When Na on Ta's site in ferroelectric LiTaO3 (R3c) is calculated with HSE06 (remark: this charge state isn't settled), the closest sodium–oxygen distance, charge state 0 is 2.07 Å and the distance of the Na atom from the lattice site, charge 0 is 0.40 Å.